First-principles data

According to r2SCAN+rVV10, the reaction [C4H9S]* + MoCl5 → Cl* + [C4H9S]MoCl4 at a full inhibitor layer of butanethiol (bound by BuSH + F* → C4H9S* + HF; 4.2 per nm²), less one molecule per cell, on a-HfO$_{2}$ (F coverage: 6.7 nm⁻²) (1.19 nm² periodic slab model) (remark: not checked against measurements; one patch of a glass that a learned potential made; the slab has a lower form) has a reaction energy before product desorption, relative to the separated reactants of -1.24 eV and a ΔE, separated reactants → separated products of -0.21 eV.